{"compound": "short-circuited W(110)/wurtzite Al0.67Sc0.33N(0001)/W(110) capacitor", "system": "8 cation planes thick, ordered alloy with zigzag chains of the rarer cation, bcc W strained to fit the film, abrupt single-domain model, with 1/3 N added for each outermost cation at its top interface, at the top electrode", "method": "RPBE on r2SCAN+rVV10 geometries", "remark": "the same calculation in r2SCAN+rVV10 missed its lab check; includes any change in the interface's bonding", "electron barrier change ΔΦ_n upon polarization switching (away from the electrode minus toward it) [eV]": -0.36}
{"compound": "diamond cubic silicon", "system": "defect pair of a gold substitutional and a chromium interstitial, charge 0, spin 3/2, about C3v symmetry, nucleus: Si with 4 Si at 2.36 to 2.42 Å and 1 Cr at 2.75 Å, 2.75 Å from the atom with the most spin, mean of 3 alike", "method": "r2SCAN on HSE06 geometries", "remark": "may be spin-contaminated; sensitive to the k-mesh; the isotropic part lacks core polarization", "isotropic HFCC of ²⁹Si [MHz]": 2.75, "²⁹Si anisotropic hyperfine parameter b (with A∥ = a + 2b) [MHz]": -2.22}
{"compound": "monoclinic ZrO2(-111) hydroxylated to 4.5 bridging OH/nm²", "system": "reaction O-AlEt2* + H2O → O-AlEt(OH)* + C2H6 (co-reactant's ligand exchange; following O-H* + AlEt3 → O-AlEt2* + C2H6; the grafted Al is bonded to two O of the surface), 1.33 nm² cell", "method": "HSE06-D3(BJ)//r2SCAN+rVV10", "remark": "not checked against measurements; other bonds change too", "E(separated products) − E(separated reactants) [eV]": -1.91, "reaction energy ΔE_r before product desorption, referenced to the separated reactants [eV]": -2.27, "ΔE_des (gaseous product) [eV]": 0.36}
{"compound": "amorphous gallium-zinc oxide (1:2 Ga:Zn)", "system": "O atom (bonded to 1 Ga and 2 Zn; 3.93 Å from the defect) at an O vacancy holding one H (charge -1; as H on metal; the missing O was bonded to 1 Ga and 3 Zn; nearest metals Ga at 1.8 Å, Zn at 2.1 Å, Zn at 2.2 Å, Zn at 2.8 Å and Zn at 3.2 Å)", "method": "LAK on r2SCAN geometries", "remark": "such values missed their lab check; a learned potential made the glass; metals trap two of the electrons, and in HSE06 such forms are almost never as stable as charge +1", "¹⁷O quadrupole coupling C_Q (eQV_zz/h) [MHz]": 3.58}
{"compound": "rutile TiO2", "space_group": "P42/mnm", "system": "Re on Ti's site, net spin 3 μB at charge 0 and 4 μB at charge -1", "method": "HSE06 + one-dimensional multiphonon theory", "remark": "the spin is unsure; depends on the cell's size; from an extrapolated curve; such values missed their lab check badly, and real capture can be far faster", "direct nonradiative multiphonon electron capture cross section at T = 300 K, initial charge state 0 [cm²]": 2.5e-16, "direct nonradiative multiphonon electron capture cross section at T = 150 K, initial charge state 0 [cm²]": 2.2e-16, "direct nonradiative multiphonon electron capture cross section at T = 450 K, initial charge state 0 [cm²]": 2.9e-16, "electron capture coefficient C_n at 300 K by direct multiphonon capture, initial charge state 0 [cm³/s]": 3.1e-09, "activation energy of the electron capture cross-section near 300 K, charge state 0 [eV]": 0.01}
{"compound": "NbSi2", "space_group": "P6222", "system": "Zn on Nb's site, rich limits set by the pure elements or spontaneous vacancies, ignoring other compounds", "method": "optB86b-vdW on r2SCAN geometries", "remark": "not checked against measurements", "Zn impurity formation energy in the Nb-rich limit, referenced to bulk Zn [eV]": 3.64, "Zn impurity formation energy in the Si-rich limit, referenced to bulk Zn [eV]": 2.04}
{"compound": "Al4Sb3As", "space_group": "P-43m", "system": "substitutional bismuth on the aluminum site, an ordered alloy", "method": "DD-RSH-CAM", "emission bandwidth at 300 K for electron capture by a center of charge +1 [eV]": 0.18}
{"compound": "CdI2-type hafnium disulfide", "system": "palladium interstitial", "method": "DD-RSH-CAM", "remark": "a lower state may be missing; a further charge may be stable; this method missed its lab check", "maximum stable charge state [e]": 2, "lowest thermodynamically stable charge state [e]": 0.00}
{"compound": "4H-SiC", "space_group": "P63mc", "system": "Mg on Si's site next to a vacancy of Si, on the quasi-cubic site of Si and the quasi-cubic site of Si, net spin 0 μB at charge 0 and 1 μB at charge -1, in a metastable form at charge -1", "method": "HISS", "remark": "the same atoms are lower as another defect; the spin is unsure; may be a broken-symmetry spin state; such barriers missed their lab check, and real ones can be far lower", "ΔE_b for h⁺ capture (Marcus), initial charge state -1 [eV]": 1.33}
{"compound": "an As dangling bond (backed by one Al, one Ga and one In) with added O near the interface of Al2O3 on As-terminated In0.5Ga0.5As(001)", "system": "0.8 Å into the In0.5Ga0.5As from interface 2, the lower As-terminated (001) face of In0.5Ga0.5As against Al2O3", "method": "TASK", "remark": "one site in one model; a lower structure may be missing; the passivant also bonds to other atoms; the same calculation in HSE06 missed its lab check", "E_t − E_v (+1/-1), In0.5Ga0.5As [eV]": 0.22}
{"compound": "SiCl2OCH3 adsorbed on Si-terminated HfSi(210) (axes b < c < a)", "method": "r2SCAN+rVV10//rev-vdW-DF2", "remark": "the same calculation in rev-vdW-DF2 missed its lab check", "formation energy with respect to gaseous CH4, H2O, SiH4, HCl and H2 [eV]": -3.32}
{"compound": "the gas-phase dissociative electron attachment e⁻ + Hf(NHtBu)(OMe)3 → Hf(OMe)3⁻ + NHtBu", "method": "ωB97M-V//ωB97X-D3(BJ)", "remark": "not checked against measurements", "E_th (thermochemical, 0 K) [eV]": 4.02}
{"compound": "FeF3(01-12) slab at its fivefold-coordinated site", "system": "reaction Fe(acac)* + 2 F* → Fe vacancy + FeF2(acac)(g) at a top Fe atom (originally bonded to 5 F), 1.33 nm² cell", "method": "r2SCAN+rVV10", "remark": "not checked against measurements", "E_des of the etch product [eV]": 4.93}
{"compound": "bilayer of WSiGeN4 (N-Si-N-W-N-Ge-N from the bottom) on MoSi2N4 in AbBcBbA BaAcAaB stacking", "system": "sites lettered from the bottom, anions in capitals, strained to a common lattice", "method": "rev-vdW-DF2 with spin-orbit coupling", "remark": "not checked against measurements", "valence band edge E_v relative to the upper vacuum level (at fractional position 0.03 along the line from Γ to K) [eV]": -5.847, "layer-projected weight of the valence band maximum (VBM) on layer 1 from the bottom [%]": 6, "layer-projected weight of the valence band maximum (VBM) on layer 2 from the bottom [%]": 94, "conduction band minimum at K relative to the top vacuum level [eV]": -4.499, "contribution of layer 1 from the bottom to the conduction band minimum [%]": 100, "contribution of layer 2 from the bottom to the conduction band minimum [%]": 0.00}
{"compound": "rhombohedral YOF", "space_group": "R-3m", "system": "Sr on Y's site", "method": "r2SCAN with HSE06 band edges + a polaron self-interaction correction", "remark": "a charge may not be stable; the host's gap may be too narrow; the carriers probably lie mostly on the host's atoms; this method missed its lab check", "E(1−/0) - E_VBM [eV]": 1.51, "E_CBM - E(1−/0) [eV]": 5.13}
{"compound": "polar Pca2₁ HfO2 containing In on 6.25% of cation sites together with compensating O-site vacancies on 1.56% of O sites", "system": "(001) film at +2% biaxial strain, one quasi-random Hf30In2O63 cell, uniform polarization reversal with oxygen crossing the cation planes, through Pbcm", "method": "DFT-LDA", "remark": "the same calculation in r2SCAN+rVV10 missed its lab check; real films switch at far lower fields", "E_c,int from the path's maximum slope, forward direction [MV/cm]": 19.3, "backward intrinsic coercive field (maximum-slope estimate from the switching path) [MV/cm]": 16.8}